DFT results

(101)-oriented Zn$_2$GeTe$_4$ surface [No. 121], 10.6 Å film
functional: r2SCAN+SOC
remark: doubtful: it includes the strain energy of another functional's geometry
surface energy: 0.26 J/m^2

barium cobalt silicide BaCoSi [No. 129], (100) facet, 3.9 Å film
functional: MACE-MPA-0 (machine-learned potential)
surface energy: 0.77 J/m^2

(100)-oriented intermetallic LiSrBi surface [No. 62], 4.0 Å film
functional: HSE
remark: doubtful: the cells may differ in a second way, such as a distortion that only some of them made, so their differences needn't come from the stated change
surface energy: 0.54 J/m^2

(010)-oriented Ta$_2$W$_2$C$_3$Si surface [No. 12], 4.6 Å film
functional: HSE12s
remark: doubtful: it includes the strain energy of another functional's geometry
surface energy: 2.68 J/m^2